Simulation summary

Formula & Symmetry & Method & Result \\
\hline
HgTlSbCl$_6$ & #163 & r2SCAN+rVV10 & energy of formation -0.99 eV/atom \\
Sr2PdCu2 & C2/c & DFT-r2SCAN & states at the Fermi level 0.48 per eV per atom \\